compound & case & theory & remark & log10 of the net rate per site in s⁻¹ at 150 °C, ignoring competing reactions & log10 of the net rate per site in s⁻¹ at 250 °C, ignoring competing reactions & log10 of the net rate per site in s⁻¹ at 350 °C, ignoring competing reactions \\
\hline
amorphous HfO2 with 6.7 OH per nm² & reaction O-H* + HfCpCl3 → O-Hf(C5H5)Cl2* + HCl (HfCpCl3 = trichloro(cyclopentadienyl)hafnium) at a full inhibitor layer of aniline (bound by aniline + OH* → C6H6N* + H2O; 4.2 per nm²), 1.19 nm² cell, gas at 10 Pa & transition-state theory on optB88-vdW//r2SCAN+rVV10 & not checked against measurements; a higher saddle may lie on the way; from a constrained structure, not a true saddle; one patch of a glass that a learned potential made; the products lie above the transition state; with estimated vibrations & -24.6 & -20.4 & -17.5 \\